| Crystal | Space group | Case | Method | Remark | Result |
|---|---|---|---|---|---|
| wurtzite GaN alloyed with Zn and Ti at 12.5% and 12.5% of the cation sites, respectively | - | stress-free, single Ga<sub>36</sub>Zn<sub>6</sub>Ti<sub>6</sub>N<sub>48</sub> special quasirandom structure, lowest-barrier path found without constraints for polarization reversal in 48 formula units | PBEsol | not checked against measurements | switching barrier 91.1 meV per formula unit |
| the reaction HCN* → CN* + H* on Al/Ni-terminated NiAl(110) precovered with 7.5 Al(CH3) per nm² | - | 0.94 nm² cell | harmonic transition-state theory on optB88-vdW//rev-vdW-DF2 | the same calculation in rev-vdW-DF2 missed its lab check on clean surfaces' barriers; the barrier may be too high, as the path starts above the reactants' lowest state; the saddle has no imaginary mode on a rigid slab; the layer rearranges into a higher form than its reference, and a lower one may exist; may be too fast, as any rise to the separated fragments isn't counted | log10 of the reaction probability per collision from the gas (300 °C, if the layer doesn't block it) -16.9 |
| cobalt-doped tetragonal Hf<sub>0.5</sub>Zr<sub>0.5</sub>O<sub>2</sub> (space group P42/nmc) with Co on 6.25% of its cation sites and compensating vacancies on 3.12% of its O sites | - | relaxed lattice parameters and positions (zero stress), one Hf<sub>15</sub>Zr<sub>15</sub>Co<sub>2</sub>O<sub>62</sub> SQS, no configurational averaging | r²SCAN | not checked against measurements; the tetragonal cell is distorted, and is tetragonal only on average | mean optical permittivity 4.87 |
| a-Si<sub>3</sub>N<sub>4</sub> with mixed NH<sub>2</sub>/NH termination (restructured, 2.6 NH<sub>2</sub> groups/nm² exchanged for Cl) | - | cell area 1.16 nm² | r2SCAN+rVV10 | from a provisional projection; one patch of a glass that a learned potential made | mean Cl-Si ICOHP (added Cl bonded to 1 Si) -7.26 eV; mean Cl-Si bond order ICOBI (added Cl bonded to 1 Si) 0.82 |
| bond scission of adsorbed CH<sub>3</sub> that gives CH<sub>2</sub>* and H* on iridium (111) | - | - | optB88-vdW//rev-vdW-DF2 | the same calculation in rev-vdW-DF2 missed its lab check | activation barrier from the adsorbed reactant 0.43 eV |
| Ge–O bond cleavage in Ge(OH)<sub>3</sub>-OSi(OH)<sub>3</sub> (a cluster model of SiGe oxide) by aqueous OH⁻ | - | associative pathway, 3 additional explicit waters, etchant concentration 1 mol/L | ωB97M-V/SMD//B3LYP-D4 | this method missed its lab check | Gibbs energy barrier at 25 °C (largest rise from the reactants or any minimum reached first) 31.5 kJ/mol; log10 of the Eyring rate per bond in s⁻¹ (25 °C, 1 mol/L of etchant) 7.3 |
| α-cristobalite SiO2(101) with 4.9 Si-H per nm² | - | reaction Si-H* + aniline → Si-NHPh* + H2, 1.63 nm² cell | ωB97M-V//r2SCAN+rVV10 | not checked against measurements | reaction energy (from the separated reactants to the adsorbed products) -0.85 eV; reaction energy (from the separated reactants to the separated products) -0.78 eV; desorption energy of the gaseous product 0.06 eV |
| amorphous Ga-Zn oxide (Ga:Zn = 5:1) | - | O atom (bonded to 3 Ga; 3.57 Å from the defect) at an O vacancy holding one H (charge -1; as H on metal; the missing O was bonded to 2 Ga and 1 Zn; nearest metals Ga at 1.2 Å, Ga at 1.8 Å, Zn at 2.5 Å, Ga at 3.3 Å and Ga at 3.3 Å) | LAK on r2SCAN geometries | such values missed their lab check; a learned potential made the glass; metals trap two of the electrons, and in HSE06 such forms are almost never as stable as charge +1 | quadrupole coupling C_Q of ¹⁷O 4.96 MHz |
| 4H-SiC | - | In at the Si position (In<sub>Si</sub>), 4H polytype, charge -1, on the Si site with 4 C at 1.89 to 1.90 Å, atom: Si with 4 C at 1.83 to 1.91 Å, 3.1 Å from the defect | r²SCAN | - | Bader charge of Si (ground state) 2.74 e; change in the Bader charge of Si (from the perfect crystal) 0.01 e |
| F-terminated Ge dangling bond (Ge2O≡Ge-F) near the Al<sub>2</sub>O<sub>3</sub>/Ge(001) interface | - | in the germanium, 0.8 Å away from interface 1 with Al<sub>2</sub>O<sub>3</sub>, top (001) face | HSE06 | one site in one model; the passivant also bonds to other atoms | net spin moment (charge state 0) 0.00 μB; length of the F atom's shortest bond, to Ge (charge state 0) 1.835 Å; intrinsic atomic orbital (IAO) charge of the F atom (charge state 0) -0.47 e |
| asymmetric 61.9° grain boundary (1 -5 5)/(-7 -1 1) (Σ17) in L12 Al3Sc | - | - | LAK + Landauer transport | the same calculation in r2SCAN missed its lab check on pure metals' clean boundaries; may depend on the cell's size; a form of nearly equal energy has another resistance | specific resistance 1.77 fΩ m²; mean electron reflection probability (incident from the (1 -5 5) grain) 49.9 %; mean electron reflection probability (incident from the (-7 -1 1) grain) 50.6 %; Landauer conductance per area 0.2836 ×10¹⁵ S/m² |
| third transition state in the aqueous cleavage of the Si-O bond of Si(OH)2-O in the ring Si(OH)2O(Si(OH)2O)2 (a cluster model of strained SiO2) by acid hydrolysis with H3O⁺ | - | 3 further explicit waters, etchant at 1 mol/L, associative path; at this point: Si-O breaks and H transfer | ωB97M-V/SMD//B3LYP-D4 | - | Si-O Wiberg bond order (bond to the leaving group) 0.21; intrinsic atomic orbital charge on the central Si 1.93 e; intrinsic atomic orbital charge on the leaving O -0.86 e |
| rearranged form of bare C54-TiSi2(001), after adsorbing 15.3 H per nm² | - | reaction 1/2 H2(g) → H(surface), cell area 1.57 nm² | RPBE//r2SCAN+rVV10 | not checked against measurements; a rebuilt layer, which a real surface needn't reach | mean reaction energy (from zero up to this coverage) 0.01 eV; mean reaction energy (from 11.5 per nm² up to this coverage) 0.07 eV |
| gaseous Al(CH3CH(CH2)CH3)2F | - | N<sub>2</sub> bath gas at 100 Pa, reactant at 10 Pa | unimolecular rate theory on ωB97M-V//PBE0-D3(BJ) | this method missed its lab check on main-group rates | log10 of the total one-step unimolecular decomposition rate in s⁻¹ (100 °C) -4.2; log10 of the total one-step unimolecular decomposition rate in s⁻¹ (200 °C) -0.6; log10 of the total one-step unimolecular decomposition rate in s⁻¹ (300 °C) 1.8; log10 of the total one-step unimolecular decomposition rate in s⁻¹ (400 °C) 3.5; temperature at which the total one-step unimolecular decomposition rate reaches 0.01 s⁻¹ 155 °C |
| Al | Fm-3m | jump of one solute Zn atom into a neighboring Al vacancy, 2.83 Å jump with fractional vector 0, 0.5, 0.5 | RPBE + a wind-force scattering model | the same calculation in r2SCAN missed its lab check | electron-wind coefficient K, the wind's effective charge times the resistivity (negative if pushed along the electron flow) (current along the jump) -73 μΩ cm |
| bare Ru(0001) | - | reaction Ru(EtCp)2 → C14H17Ru* + H* (by C-H scission; Ru(EtCp)2 = bis(ethylcyclopentadienyl)ruthenium) at a full inhibitor layer of pentanenitrile (bound by BuCN → C5H8N* + ½ H2; 2.5 per nm²), 1.57 nm² cell | r2SCAN+rVV10 | an unconfirmed saddle | reacting C-H distance at the transition state 1.63 Å; reacting H-Ru distance at the transition state 1.64 Å; reacting C-Ru distance at the transition state 2.14 Å |
| oxygen vacancy (V_O) in amorphous indium zinc oxide with In:Zn = 1:3 | - | site mean, E<sub>F</sub> set to the CBM, μ = ½E(O<sub>2</sub>) | r²SCAN | a learned potential made the glass; not checked against measurements | formation energy (charge +2) 2.62 eV |
| bare amorphous HfO2 | - | reaction [C2H6N]* + MoCl5 → Cl* + [C2H6N]MoCl4* at a full inhibitor layer of (dimethylamino)trimethylsilane (bound by SiMe3(NMe2) → SiC3H9* + C2H6N*; 0.8 per nm²), 1.19 nm² cell, gas at 10 Pa | transition-state theory on rev-vdW-DF2//r2SCAN+rVV10 | not checked against measurements; from a constrained structure, not a true saddle; one patch of a glass that a learned potential made; the true top may be higher; with estimated vibrations | log10 of the net rate per site in s⁻¹, ignoring competing reactions (250 °C) -4.0; log10 of the net rate per site in s⁻¹, ignoring competing reactions (400 °C) -0.2; log10 of the net rate per site in s⁻¹, ignoring competing reactions (550 °C) 1.2 |
| lone antimony atom on a free-standing one-layer 1T-HfSe<sub>2</sub> membrane with one missing Se atom in the top face | - | - | rev-vdW-DF2 on r2SCAN+rVV10 geometries | not checked against measurements; may not be converged | barrier to pass through the sheet from where it lands (from above) 3.52 eV; barrier to pass through the sheet from where it lands (from below) 1.11 eV |
| gaseous InCl(OPh) | - | name: chloro(phenoxo)indium | ωB97M-V//ωB97X-D3(BJ) | not checked against measurements | adiabatic electron affinity 3.41 eV |
| bixbyite In<sub>2</sub>O<sub>3</sub> | - | interstitial H paired with Si at the In position (H<sub>i</sub>–Si<sub>In</sub>), lowest-energy configuration for each charge state | r²SCAN | not checked against measurements | relaxation volume (charge +2, Fermi level at the valence band top) -4.4 Å³; relaxation volume (charge +2, Fermi level at the conduction band bottom) 6.4 Å³; slope of the formation energy with tensile biaxial strain in the (001) plane (charge +2, Fermi level at the valence band top, minimum over orientations) -3 meV/%; slope of the formation energy with tensile biaxial strain in the (001) plane (charge +2, Fermi level at the valence band top, maximum over orientations) 75 meV/%; slope of the formation energy with tensile strain under uniaxial stress along [110] (charge +2, Fermi level at the valence band top, minimum over orientations) -33 meV/%; slope of the formation energy with tensile strain under uniaxial stress along [110] (charge +2, Fermi level at the valence band top, maximum over orientations) 43 meV/% |
| the aqueous cleavage of the Ti-N bond of Ti(NH2)3-NHTi(NH2)3 (a cluster model of a nitrogen-rich nitride of Ti) by H2O2 (keeping its O-O bond) | - | 3 further explicit waters, etchant at 1 mol/L, an alternative to the lowest path found, a path on which the metal first binds the new group | ωB97M-V/C-PCM//B3LYP-D4 | this method missed its lab check; the metal has fewer neighbors than in many solids, so may react far more easily than its film; the metal may hold too few waters; ωB97M-V's barriers on metals are below measured ones; forms with a further bridge, which can be much lower, were left out | Gibbs energy barrier at 25 °C (largest rise from the reactants or any minimum reached first) 27.8 kJ/mol |
| bare TiN(100) | - | MoO2Cl2 adsorbed on a full inhibitor layer of 3-hexyne (bound by hexyne → C6H9* + ½ H2; 2.8 per nm²), less one molecule per cell,, 1.78 nm² cell | r2SCAN+rVV10 | its electronic state is in doubt | shortest distance from the molecule's O to the surface's Ti 1.87 Å; shortest distance from the molecule's Mo to the surface's N 2.02 Å; height of the precursor's Mo above the undisturbed layer's top heavy atom -2.7 Å; net Bader charge of the adsorbed molecule -1.63 e |
| bare CoSi2(111), ending in a Si-Co-Si trilayer | - | surface Co atom (bonded to 6 Si, and to C of the adsorbate; 0.1 Å below the adsorbate-free surface's top heavy atom) beside intact adsorbed CoCp(CO)2, coverage 0.91 per nm² | r2SCAN ΔSCF on r2SCAN+rVV10 geometries | its lab check passed, but had no case like this; partly dissociated, with a bond stretched by over 18%; its calibration, in a metal, may not carry over | core-level Co 2p3/2 binding energy (from the Fermi level, calibrated to one measured line) 778.85 eV |